Simulation summary

With scalar-relativistic r2SCAN, we obtain for a single gas-phase pair of neutral Li and Ni atoms (lowest-energy spin-unrestricted solution found) a number of unpaired electrons (nα − nβ) at r = 1.3 Å of 1, a number of unpaired electrons (nα − nβ) at r = 1.4 Å of 1, a number of unpaired electrons (nα − nβ) at r = 1.5 Å of 1, a number of unpaired electrons (nα − nβ) at r = 1.6 Å of 1 and a number of unpaired electrons (nα − nβ) at r = 1.8 Å of 1.
With scalar-relativistic r2SCAN, we obtain for a single gas-phase pair of neutral Pd and Sb atoms (lowest-energy spin-unrestricted solution found) (remark: spin-contaminated, so the true ground state's may differ) a number of unpaired electrons (nα − nβ) at r = 0.5 Å of 1 and a number of unpaired electrons (nα − nβ) at r = 0.7 Å of 1.
Calculations on a single gas-phase pair of neutral S and Br atoms (lowest-energy spin-unrestricted solution found) with scalar-relativistic r2SCAN yield a number of unpaired electrons (nα − nβ) at r = 1.8 Å of 1 and a number of unpaired electrons (nα − nβ) at r = 2 Å of 1.
Calculations on a single gas-phase pair of neutral Cu and Cd atoms (lowest-energy spin-unrestricted solution found) with scalar-relativistic r2SCAN yield a number of unpaired electrons (nα − nβ) at r = 1.3 Å of 1, a number of unpaired electrons (nα − nβ) at r = 1.4 Å of 1, a number of unpaired electrons (nα − nβ) at r = 1.5 Å of 1, a number of unpaired electrons (nα − nβ) at r = 1.6 Å of 1, a number of unpaired electrons (nα − nβ) at r = 1.8 Å of 1 and a number of unpaired electrons (nα − nβ) at r = 2 Å of 1.
Calculations on a single gas-phase pair of neutral As and Xe atoms (lowest-energy spin-unrestricted solution found) with scalar-relativistic r2SCAN (remark: spin-contaminated, so the true ground state's may differ) yield a number of unpaired electrons (nα − nβ) at r = 0.5 Å of 1.
With scalar-relativistic r2SCAN, we obtain for a single gas-phase pair of neutral Si and Ru atoms (lowest-energy spin-unrestricted solution found) a number of unpaired electrons (nα − nβ) at r = 0.5 Å of 2, a number of unpaired electrons (nα − nβ) at r = 0.6 Å of 2, a number of unpaired electrons (nα − nβ) at r = 0.7 Å of 2, a number of unpaired electrons (nα − nβ) at r = 0.8 Å of 2, a number of unpaired electrons (nα − nβ) at r = 0.9 Å of 2 and a number of unpaired electrons (nα − nβ) at r = 1 Å of 0.00.
With scalar-relativistic MP2, we obtain for a single gas-phase pair of neutral Sb and Hf atoms (lowest-energy spin-unrestricted solution found) (remark: unlike r2SCAN's) a number of unpaired electrons (nα − nβ) at r = 1.4 Å of 1.
Calculations on an isolated pair of neutral Y and I atoms (lowest electronic state found, spin-unrestricted) with scalar-relativistic r2SCAN yield a number of unpaired electrons (nα − nβ) at r = 1.6 Å of 2, a number of unpaired electrons (nα − nβ) at r = 1.8 Å of 0.00, a number of unpaired electrons (nα − nβ) at r = 2 Å of 0.00, a number of unpaired electrons (nα − nβ) at r = 2.2 Å of 0.00 and a number of unpaired electrons (nα − nβ) at r = 2.4 Å of 0.00.
With scalar-relativistic r2SCAN, we obtain for a single gas-phase pair of neutral Si and I atoms (lowest-energy spin-unrestricted solution found) a number of unpaired electrons (nα − nβ) at r = 1.2 Å of 1, a number of unpaired electrons (nα − nβ) at r = 1.3 Å of 1, a number of unpaired electrons (nα − nβ) at r = 1.4 Å of 1, a number of unpaired electrons (nα − nβ) at r = 1.5 Å of 1, a number of unpaired electrons (nα − nβ) at r = 1.6 Å of 1 and a number of unpaired electrons (nα − nβ) at r = 1.8 Å of 1.
With scalar-relativistic PBE0, we obtain for a homonuclear pair of neutral hafnium atoms in isolation (lowest-energy spin-unrestricted solution found) (remark: unlike r2SCAN's) a number of unpaired electrons (nα − nβ) at r = 0.45 Å of 2, a number of unpaired electrons (nα − nβ) at r = 1.4 Å of 2, a number of unpaired electrons (nα − nβ) at r = 1.5 Å of 2 and a number of unpaired electrons (nα − nβ) at r = 1.6 Å of 2.
Calculations on a single gas-phase pair of neutral Ru and La atoms (lowest-energy spin-unrestricted solution found) with scalar-relativistic PBE0 (remark: unlike r2SCAN's) yield a number of unpaired electrons (nα − nβ) at r = 0.7 Å of 3.
With scalar-relativistic r2SCAN, we obtain for an isolated pair of neutral Tl atoms (lowest electronic state found, spin-unrestricted) (remark: spin-contaminated, so the true ground state's may differ) a number of unpaired electrons (nα − nβ) at r = 0.6 Å of 2.
Calculations on a single gas-phase pair of neutral Li and Na atoms (lowest-energy spin-unrestricted solution found) with scalar-relativistic r2SCAN yield a number of unpaired electrons (nα − nβ) at r = 2 Å of 0.00, a number of unpaired electrons (nα − nβ) at r = 2.2 Å of 0.00 and a number of unpaired electrons (nα − nβ) at r = 2.4 Å of 0.00.
Calculations on an isolated pair of neutral Mn and W atoms (lowest electronic state found, spin-unrestricted) with scalar-relativistic PBE0 (remark: unlike r2SCAN's) yield a number of unpaired electrons (nα − nβ) at r = 0.7 Å of 1.
Calculations on an isolated pair of neutral S and Zr atoms (lowest electronic state found, spin-unrestricted) with scalar-relativistic LDA (remark: unlike r2SCAN's) yield a number of unpaired electrons (nα − nβ) at r = 1.8 Å of 0.00 and a number of unpaired electrons (nα − nβ) at r = 2 Å of 0.00.
With scalar-relativistic MP2, we obtain for a single gas-phase pair of neutral Ge and Lu atoms (lowest-energy spin-unrestricted solution found) (remark: unlike r2SCAN's) a number of unpaired electrons (nα − nβ) at r = 2.2 Å of 3.
Calculations on an isolated pair of neutral H and Zr atoms (lowest electronic state found, spin-unrestricted) with scalar-relativistic ωB97M-V (remark: unlike r2SCAN's) yield a number of unpaired electrons (nα − nβ) at r = 1.4 Å of 1 and a number of unpaired electrons (nα − nβ) at r = 1.5 Å of 1.
With scalar-relativistic LDA, we obtain for a single gas-phase pair of neutral Zr and Xe atoms (lowest-energy spin-unrestricted solution found) (remark: unlike r2SCAN's) a number of unpaired electrons (nα − nβ) at r = 2.2 Å of 2 and a number of unpaired electrons (nα − nβ) at r = 2.4 Å of 2.
Calculations on an isolated pair of neutral Sb and La atoms (lowest electronic state found, spin-unrestricted) with scalar-relativistic r2SCAN yield a number of unpaired electrons (nα − nβ) at r = 0.35 Å of 2, a number of unpaired electrons (nα − nβ) at r = 0.4 Å of 2, a number of unpaired electrons (nα − nβ) at r = 0.45 Å of 2, a number of unpaired electrons (nα − nβ) at r = 0.5 Å of 2, a number of unpaired electrons (nα − nβ) at r = 0.6 Å of 2 and a number of unpaired electrons (nα − nβ) at r = 0.7 Å of 0.00.
Calculations on an isolated pair of neutral Mg and Lu atoms (lowest electronic state found, spin-unrestricted) with scalar-relativistic r2SCAN yield a number of unpaired electrons (nα − nβ) at r = 0.6 Å of 1, a number of unpaired electrons (nα − nβ) at r = 0.7 Å of 1, a number of unpaired electrons (nα − nβ) at r = 0.8 Å of 1, a number of unpaired electrons (nα − nβ) at r = 0.9 Å of 3, a number of unpaired electrons (nα − nβ) at r = 1 Å of 3 and a number of unpaired electrons (nα − nβ) at r = 1.1 Å of 3.
With scalar-relativistic r2SCAN, we obtain for a single gas-phase pair of neutral Cl and Tc atoms (lowest-energy spin-unrestricted solution found) a number of unpaired electrons (nα − nβ) at r = 2 Å of 4.
With scalar-relativistic ωB97M-V, we obtain for a single gas-phase pair of neutral Cd and Lu atoms (lowest-energy spin-unrestricted solution found) (remark: unlike r2SCAN's) a number of unpaired electrons (nα − nβ) at r = 2 Å of 1.
With scalar-relativistic r2SCAN, we obtain for an isolated pair of neutral C and Si atoms (lowest electronic state found, spin-unrestricted) a number of unpaired electrons (nα − nβ) at r = 0.07 Å of 2, a number of unpaired electrons (nα − nβ) at r = 0.1 Å of 2, a number of unpaired electrons (nα − nβ) at r = 0.125 Å of 2, a number of unpaired electrons (nα − nβ) at r = 0.15 Å of 0.00, a number of unpaired electrons (nα − nβ) at r = 0.2 Å of 0.00 and a number of unpaired electrons (nα − nβ) at r = 0.25 Å of 0.00.
With scalar-relativistic PBE0, we obtain for a single gas-phase pair of neutral Li and Mn atoms (lowest-energy spin-unrestricted solution found) (remark: unlike r2SCAN's) a number of unpaired electrons (nα − nβ) at r = 2.4 Å of 6.